Compound  Space group  Functional  Remark  Result
Ba2Al2Te5  C2/c  DFT (r2SCAN)  -  calculated least direct gap 2.24 eV
Ba2PaVO6  Fm-3m  hybrid DFT (HSE06)  -  calculated least direct gap 3.04 eV
LiSmO2  Pnma  r2SCANh  4f levels left out  calculated least direct gap 5.79 eV
N$_4$NbScZn$_2$  Pm, No. 6  hybrid DFT (HSE06)  -  calculated least direct gap 2.59 eV; calculated band gap with spin-orbit coupling 2.40 eV
Al$_3$F$_{20}$Li$_5$MgTi  Cmm2, No. 35  hybrid DFT (HSE06)  -  calculated least direct gap 6.48 eV
CsPaSe$_3$  P6$_3$/mmc, No. 194  HSEsol  -  calculated least direct gap 1.46 eV; density 5.88 g/cm³; energy above competing phases -33 meV/atom
H$_6$Li$_2$Pt  Fm$\bar{3}$m, No. 225  DFT (r2SCAN)  -  calculated least direct gap 4.90 eV
Zn2OS  Pna21  r2SCAN+rVV10  -  calculated least direct gap 2.05 eV
GeMoO$_5$  P4/n, No. 85  hybrid DFT (HSE06)  -  calculated least direct gap 4.21 eV
IrNa$_2$O$_6$Sn  P2$_1$/c, No. 14  hybrid DFT (HSE06)  -  calculated least direct gap 1.58 eV
CoF$_7$Sn  P2$_1$/c, No. 14  r2SCAN+U+rVV10  -  calculated least direct gap 2.74 eV
Br$_6$Cs$_2$ErTl  P2$_1$/c, No. 14  hybrid DFT (HSE06)  4f levels left out  calculated least direct gap 4.70 eV; calculated band gap with spin-orbit coupling 4.28 eV